DFT results

At the hybrid DFT (HSE06) level, tetragonal SrCa3S4 (P4/mmm) (uniaxially strained by -0.75% along [110]) shows a calculated E_g of 3.4 eV.
At the hybrid DFT (HSE06) level, trigonal AlBP2 (P3m1) (uniaxially strained by -2% along [11-20]) shows a calculated minimum direct band gap of 2.031 eV.
At the BEEF-vdW level, hexagonal Zr3IrRh2Zn3 (P-62m) shows an atomic volume of 17 A^3/atom.
According to DFT (r2SCAN), CdSc3Ag2 (P4/mmm) has a lowest zone-centre optic mode frequency (negative when imaginary) of 75.58 cm-1.
At the OFR2 level, tetragonal Zr2TiSn (P4/mmm) shows an average DOS within approximately ±0.4 eV of the Fermi level of 1.251 states/eV per atom.
According to DFT (PBEsol), orthorhombic HfNb2Mo (Immm) has a lowest zone-centre optic mode frequency (negative when imaginary) of 133.4 cm-1, an electron-phonon interaction constant lambda of 0.728 and an electron MFP at 300 K of 4.120 nm.
According to r²SCAN+D3(BJ), rhombohedral Mg2Zn3SSe4 (R3m) (ε_biax = +0.8% in the (10-10) plane) has a calculated minimum direct band gap of 2.146 eV.
At the r²SCAN+rVV10 level, monoclinic PtTeO3 (P21/m) shows an atomic volume of 16 A^3/atom.